Rb4Al3In3 (Imm2) / MACE-MPA-0 (machine-learned potential) (remark: doubtful: the cell and its end members may not have kept one structure) / energy of mixing from Rb2In3 and Rb2Al3 in the I4/mmm structure: 45.48 meV/atom